formula	symmetry	system	functional	remark	result
YCuO3	R-3c	-	r²SCAN	-	volume 10.6 Å³/atom
SnAu$_{4}$GeSb$_{2}$	No. 74	Imma order with 46% unlike pairs	HSE06	doubtful: it includes the strain energy of another functional's geometry	energy relative to the P2/m order 2.063 meV/atom
Sc5HfLi4	P4/mmm	on the lattice of Sc5HfCu4	PET-OMat-S (machine-learned potential)	-	shear modulus (Hill average) 27.50 GPa; Young's modulus (Hill average) 72.40 GPa; elastic constant C11 97.21 GPa; elastic constant C12 50.59 GPa; elastic constant C13 54.71 GPa; elastic constant C33 79.09 GPa
Nb$_{5}$Te$_{4}$	No. 87	+2% uniaxial strain along [001]	r²SCAN	doubtful	energy relative to the unstrained cell 1.628 meV/atom
FeCo2B	Pnma	+1% biaxial strain in the (100) plane, other dimensions held	PBEsol	-	mean distance to the nearest neighbour 2.043 Å; shortest distance from Co to its first shell of neighbours 2.025 Å; longest distance from Co to its first shell of neighbours 2.043 Å
Mg2Gd3Cd	Cmmm	-	PBEsol	-	calculated band gap 0.00 eV
Ta3Mo2Rh	P4/mmm	-	PBEsol	-	volume 16.1 Å³/atom
CdBaCs$_{2}$As$_{2}$	No. 5	-	SevenNet-0 (machine-learned potential)	-	transverse speed of sound in a polycrystal 1.226 km/s; elastic Debye temperature 118.5 K
Bi$_{4}$In$_{2}$Ba$_{3}$	No. 12	-	PET-OMAD-S (machine-learned potential)	-	shear modulus (Hill average) 11.20 GPa; Young's modulus (Hill average) 29.13 GPa; Poisson's ratio (Hill average) 0.301; longitudinal speed of sound in a polycrystal 2.320 km/s; transverse speed of sound in a polycrystal 1.238 km/s; elastic Debye temperature 123.2 K
SnGe3S4	Pmmm	-	MACE-MPA-0 (machine-learned potential)	-	formation energy -0.24 eV/atom
SnZn$_{3}$Ag$_{12}$	No. 123	-	OFR2	-	density of states within about 0.4 eV of the Fermi level 0.259 states/eV per atom
KRbCd2Sb2Cl12	C2	on the lattice of KRbCd2Ir2Cl12	PBEsol	-	calculated band gap 3.23 eV